DFT-LDA run on monoclinic ZrO2 [#14] (remark: doubtful: it includes the strain energy of another functional's geometry) finished: E − E_fluorite = -30.52 meV/atom
DFT (PBE) run on anatase HfO2 finished: E − E_fluorite = -96.30 meV/atom